Calculated properties

According to HSE12, EuCu₂Ga₂ in P4/nmm has a cell volume per atom of 19.0 Å³/atom.